Simulation summary

Q: What does DD-RSH-CAM give for Pt_Si in zinc-blende silicon carbide (remark: spin-orbit coupling matters here, and is left out; less sure for a partly filled d or f shell)?
A: The charge-state transition level (2+/1+) referenced to the VBM is 0.87 eV, the charge-state transition level (2+/1+) under the CBM is 1.58 eV, the charge-state transition level (1+/0) referenced to the VBM is 1.36 eV, the charge-state transition level (1+/0) under the CBM is 1.08 eV, the charge-state transition level (0/1-) referenced to the VBM is 1.85 eV and the charge-state transition level (0/1-) under the CBM is 0.59 eV.

Q: What does G0W0 from r2SCAN + r2SCAN relaxation energies give for I_Ge in ordered Ge₀.₂₅Si₀.₇₅ [#115] (alloy with an ordered atomic arrangement) (remark: not converged with the cell's size; not checked against measurements)?
A: The charge-state transition level (1+/0) referenced to the VBM is 0.84 eV.